First-principles data

[LDA] cubic TiTa4Mo in #216: N(E) within ~0.2 eV of EF = 1.293 states/eV per atom
[HSE06] monoclinic GeO2 in #14 (remark: doubtful): hole effective mass mh* harmonically averaged over directions = 2.516 m₀